Simulation summary

With DFT (r2SCAN), we obtain for an In atom (bonded to 5 O; 2.80 Å from the defect) at an O vacancy (charge +2; the missing O was bonded to 3 In and 1 Ga; nearest metals In at 2.0 Å, In at 2.2 Å, Ga at 2.8 Å, In at 2.8 Å and In at 3.5 Å) in a-InGaZnO4 cooled at a rate of 270 × 10¹² K/s (remark: not checked against measurements; a learned potential made the glass; the structure isn't a minimum in HSE06; includes a lasting rearrangement of the glass; without the cell's charged background, about 0.2 eV higher per unit of positive charge; with the core hole its sign may differ) an initial-state In 1s binding energy relative to the average for indium in the defect-free film of 0.66 eV and an initial-state indium 1s core-electron binding energy minus that of the same atom without the defect of 0.18 eV.